Computed values

r2SCAN with HSE06 band edges + a polaron self-interaction correction run on Zn4SeS3 in P-43m, Sc on Zn's site, an ordered alloy (remark: such peaks were too low in GaN; this method missed its lab check on levels) finished: emission peak if radiative (hole capture at charge 0) = 2.18 eV
r2SCAN+rVV10 with HSE06 band edges run on arsenic triselenide in No. 12, vanadium atom occupying an As lattice site, on the 4i site with 6 Se neighbours at a mean 2.68 Å (remark: a charge may not be stable; such peaks were too low in GaN; this method missed its lab check on levels) finished: emission peak if radiative (hole capture at charge -1) = 0.65 eV
r2SCAN with HSE06 band edges run on GaAl3P4 in P-43m, Re on Al's site, an ordered alloy (remark: such peaks were too low in GaN) finished: emission peak if radiative (electron capture at charge +1) = 1.25 eV
r2SCAN+rVV10 with HSE06 band edges run on orthorhombic Sb2Se3 in Pnma, interstitial Si (remark: a lower state may be missing; such peaks were too low in GaN) finished: emission peak if radiative (electron capture at charge +4) = 0.48 eV